Simulation summary

U2TaC3 (space group R-3m, rhombohedral) was studied in the Hubbard-I limit (on PBEsol, with multiplets scaled as the lanthanides' are), where its f-ion valence in the Hubbard-I approximation equals 4 and its energy cost of promoting an electron from the occupied bands into the f states within Hubbard-I equals 1.2 eV.

Within PBEsol+U+V, NiCr2O4 (space group I41md) (element: Ni) is found to have a mean U_LR of 7.96 eV, an average intersite interaction V with the ligands from linear-response theory of 1.13 eV and a d-orbital contribution to the valence band maximum from PBEsol+U+V of 29 %.

LiCoCrO4 (space group Imma, orthorhombic) was studied in r2SCAN+U, where its net magnetic moment μ equals 0.00 μ_B/atom.

Within HSE06, Na3AsS4 (space group I-43m, cubic) is found to have a calculated band gap of 2.69 eV.

TaPdPt (space group Ama2, orthorhombic) was studied in r²SCAN, where its ΔH_f equals -0.67 eV atom⁻¹.

BaPt4Se6 (space group C2/m, monoclinic) (spin-restricted) was studied in r²SCAN, where its mass density equals 8.48 g/cm³ and its cohesive energy per atom equals 4.41 eV atom⁻¹.

Within r²SCAN, Cs2SbF5 (space group I4mm, tetragonal) is found to have a mass density of 4.19 g/cm³ and a cohesive energy per atom of 3.83 eV atom⁻¹.

Within r²SCAN, Th7Al13 (space group P-6) is found to have a calculated band gap of 0.00 eV.

MoF4 (space group Fddd, orthorhombic) was studied in r2SCAN+rVV10, where its highest magnetic moment on any atom equals 1.21 μB, its magnetization equals 0.41 T and its energy of the lowest non-ferromagnetic order relative to the ferromagnetic state equals 2 meV per magnetic atom.

Within r2SCAN+U+rVV10, InTiCl3 (space group C2/m, monoclinic) is found to have a volume of 25.8 Å^3/atom.

PmTeCl (space group P4/nmm, tetragonal) was studied in HSE06 (remark: 4f levels left out), where its calculated minimum direct energy gap equals 0.99 eV.

Hg2I3Br (space group Pmm2, orthorhombic) was studied in r2SCAN+D3, where its volume equals 38.8 Å^3/atom.

Within r2SCAN+rVV10, Cs2RbCaCl5 (space group I4/mcm, tetragonal) is found to have a net magnetic moment μ of 0.00 μ_B/atom.

Te2S (space group C2, monoclinic) was studied in r2SCAN+rVV10, where its net magnetic moment μ equals 0.00 μ_B/atom.

Within HSE06, FeOF (space group Pmn21, orthorhombic) is found to have a calculated minimum direct energy gap of 4.00 eV and a mass density of 4.55 g/cm³. Experiment gives FeOF (rutile, P42/mnm) a density of 4.58 g/cm³ (X-ray density, X-ray cell).

Within r²SCAN, La5Sn3C (space group P63/mcm) is found to have a mass density of 6.41 g/cm³, an energy above the lowest-energy combination of other phases of 45 meV/atom, a cohesive energy per atom of 4.87 eV atom⁻¹ and a N(E_F) of 0.74 per eV per atom.